* ZnO, aluminum-silver pair (Al(Zn)–Ag(Zn)), q = +1, point group C1: RPBE at r2SCAN's lattice mean distance from Al to 4 O neighbours (for the defect's Al) 1.786 Å
* tetragonal HfSiO₄ (space group I4₁/amd), silicon-aluminum pair (Si(Hf)–Al(Si)), q = -2, point group C1: PBEsol at r2SCAN's lattice mean distance from Al to 4 O neighbours (for the defect's Al) 1.738 Å